{"formula": "bond-breaking step CH3CH2I* → C2H5* + iodine adatom on molybdenum (110) with a preadsorbed PF3 density of 3.6 nm⁻²", "case": "1.12 nm² of surface per periodic cell", "xc": "harmonic transition-state theory on r²SCAN+rVV10//rev-vdW-DF2", "remark": "the same calculation in rev-vdW-DF2 missed its lab check on clean surfaces' barriers; further bonds break past the saddle", "log₁₀ of the forward rate constant kf (s⁻¹) at 200 °C": 12.1, "log₁₀ of the forward rate constant kf (s⁻¹) at 300 °C": 12.2, "log₁₀ of the forward rate constant kf (s⁻¹) at 400 °C": 12.2, "log10 of the reverse rate constant in s⁻¹ at 300 °C, per site at unit coverages": -6.6}
{"formula": "the reaction AlH2(Cp)* → AlH2* + (Cp)* on Al-terminated Ni2Al3(10-11)", "xc": "harmonic transition-state theory on optB88-vdW//rev-vdW-DF2", "remark": "the same calculation in rev-vdW-DF2 missed its lab check on barriers; an adsorbate's ring lies on the surface, and has nearly left its metal; an earlier saddle may be higher; no saddle was found on the path", "log₁₀ of the forward rate constant kf (s⁻¹) at 200 °C": 12.0, "log₁₀ of the forward rate constant kf (s⁻¹) at 300 °C": 12.6, "log₁₀ of the forward rate constant kf (s⁻¹) at 400 °C": 13.0}
{"formula": "CH3CHCH2* → CH3CHCH* + H* on Si/Ti-terminated Ti5Si3(0001)", "xc": "harmonic transition-state theory on rev-vdW-DF2", "remark": "this method missed its lab check on barriers; the program warned about an electronic state", "log₁₀ of the forward rate constant kf (s⁻¹) at 200 °C": 7.4, "log₁₀ of the forward rate constant kf (s⁻¹) at 300 °C": 8.4, "log₁₀ of the forward rate constant kf (s⁻¹) at 400 °C": 9.1, "log10 of the reverse rate constant in s⁻¹ at 300 °C, per site at unit coverages": -2.9, "log10 of the reactive uptake coefficient per gas-surface collision at T = 300 °C": 0.0}
{"formula": "reaction Ta(NH3)Cp(CO)* → Ta(NH2)Cp(CO)* + H* on N-terminated ε-TaN(10-11)", "xc": "harmonic transition-state theory on optB88-vdW//rev-vdW-DF2", "remark": "the same calculation in rev-vdW-DF2 missed its lab check on barriers; the barrier may be too low, as DFT didn't follow the whole path", "log₁₀ of the forward rate constant kf (s⁻¹) at 200 °C": 4.0, "log₁₀ of the forward rate constant kf (s⁻¹) at 300 °C": 5.5, "log₁₀ of the forward rate constant kf (s⁻¹) at 400 °C": 6.7, "log10 of the reverse rate constant in s⁻¹ at 300 °C, per site at unit coverages": -8.9}
{"formula": "reaction C6H6* → cyclo[CCHCHCHCHCH]* + H* on Si-terminated Mo3Si(110) precovered with 17.7 Si per nm²", "case": "1.35 nm² of surface per periodic cell", "xc": "harmonic transition-state theory on RPBE//rev-vdW-DF2", "remark": "the search may have missed a lower arrangement of the layer; the reactant is unbound in this method, so this means little", "log₁₀ of the forward rate constant kf (s⁻¹) at 200 °C": 4.0, "log₁₀ of the forward rate constant kf (s⁻¹) at 300 °C": 5.4, "log₁₀ of the forward rate constant kf (s⁻¹) at 400 °C": 6.4}
{"formula": "reaction HCN* → CN* + H* on Al-terminated D023-ZrAl3(110)", "xc": "harmonic transition-state theory on RPBE//rev-vdW-DF2", "log₁₀ of the forward rate constant kf (s⁻¹) at 200 °C": 3.1, "log₁₀ of the forward rate constant kf (s⁻¹) at 300 °C": 4.9, "log₁₀ of the forward rate constant kf (s⁻¹) at 400 °C": 6.2, "log10 of the reverse rate constant in s⁻¹ at 300 °C, per site at unit coverages": 3.7, "log10 of the reactive uptake coefficient per gas-surface collision at T = 300 °C": -2.6}
{"formula": "AlI3* → AlI2* + I* on Rh-precovered Al/Rh-terminated RhAl(110) (15.8 Rh/nm²)", "case": "1.01 nm² of surface per periodic cell", "xc": "harmonic transition-state theory on optB88-vdW//rev-vdW-DF2", "remark": "the same calculation in rev-vdW-DF2 missed its lab check on clean surfaces' barriers; the surface itself rearranges; a bond is so stretched that an adsorbate may be little more than its pieces; an adsorbed state may be short-lived; it may split as it lands; a ligand has nearly left the adsorbed molecule; may be too fast, as any rise to the separated fragments isn't counted", "log₁₀ of the forward rate constant kf (s⁻¹) at 200 °C": 9.7, "log₁₀ of the forward rate constant kf (s⁻¹) at 300 °C": 10.2, "log₁₀ of the forward rate constant kf (s⁻¹) at 400 °C": 10.5}
{"formula": "Ir(CH2CHCH2)* + O* → Ir* + CH2CH(CH2)O* on Ir(100)", "xc": "harmonic transition-state theory on rev-vdW-DF2", "remark": "this method missed its lab check on barriers; the saddle is only one stage's, and another may be higher; DFT didn't follow the whole path; an earlier saddle may be higher", "log10(kf/s⁻¹) at 200 °C, per site at unit coverages": -0.6, "log10(kf/s⁻¹) at 300 °C, per site at unit coverages": 1.7, "log10(kf/s⁻¹) at 400 °C, per site at unit coverages": 3.3, "log10 of the reverse rate constant in s⁻¹ at 300 °C, per site at unit coverages": 5.1}
{"formula": "reaction Ru(EtCp)(dmpd)* → Ru(CH3C(CH2)CHC(CH2)CH2)(EtCp)* + H* on Ru(10-15) precovered with 5.9 O per nm²", "case": "1.69 nm² cell, dmpd: 2,4-dimethylpentadienyl", "xc": "harmonic transition-state theory on RPBE//rev-vdW-DF2", "remark": "the layer rearranges into a higher form than its reference, and a lower one may exist; the search may have missed a lower arrangement of the layer; may be too fast, as any rise to the separated fragments isn't counted", "log₁₀ of the forward rate constant kf (s⁻¹) at 200 °C": 2.8, "log₁₀ of the forward rate constant kf (s⁻¹) at 300 °C": 4.5, "log₁₀ of the forward rate constant kf (s⁻¹) at 400 °C": 5.7}
{"formula": "reaction ScCp2Cl* → ScCp2* + Cl* on Al/Sc-terminated Al3Sc(111) precovered with 2.5 (Cp) per nm²", "case": "2.03 nm² of surface per periodic cell", "xc": "harmonic transition-state theory on r²SCAN+rVV10//rev-vdW-DF2", "remark": "the same calculation in rev-vdW-DF2 missed its lab check on clean surfaces' barriers; an adsorbed state may be short-lived; the surface itself rearranges; may be too fast, as any rise to the separated fragments isn't counted", "log₁₀ of the forward rate constant kf (s⁻¹) at 200 °C": 3.1, "log₁₀ of the forward rate constant kf (s⁻¹) at 300 °C": 4.6, "log₁₀ of the forward rate constant kf (s⁻¹) at 400 °C": 5.7}
{"formula": "Hf(NH)I3* → HfNI3* + H* on Hf/N-terminated HfN(100)", "xc": "harmonic transition-state theory on r²SCAN+rVV10//rev-vdW-DF2", "remark": "the same calculation in rev-vdW-DF2 missed its lab check on barriers", "log₁₀ of the forward rate constant kf (s⁻¹) at 200 °C": -5.0, "log₁₀ of the forward rate constant kf (s⁻¹) at 300 °C": -1.9, "log₁₀ of the forward rate constant kf (s⁻¹) at 400 °C": 0.3, "log10 of the reverse rate constant in s⁻¹ at 300 °C, per site at unit coverages": -1.5}
{"formula": "Al(CH3)2Cl* → Al(CH3)Cl* + CH3* on the (110) face of NiAl, Al/Ni-terminated, with 7.5 CH3 nm⁻² preadsorbed", "case": "0.94 nm² of surface per periodic cell", "xc": "harmonic transition-state theory on optB88-vdW//rev-vdW-DF2", "remark": "the same calculation in rev-vdW-DF2 missed its lab check on clean surfaces' barriers; an adsorbed state may be short-lived; the layer has a lower arrangement that the search missed; the barrier may be far too high, as the path may not begin at the reactant's lowest pose; the saddle has no imaginary mode on a rigid slab; the layer rearranges into a higher form than its reference, and a lower one may exist; may be too fast, as any rise to the separated fragments isn't counted", "log₁₀ of the forward rate constant kf (s⁻¹) at 200 °C": -3.8, "log₁₀ of the forward rate constant kf (s⁻¹) at 300 °C": -1.4, "log₁₀ of the forward rate constant kf (s⁻¹) at 400 °C": 0.2}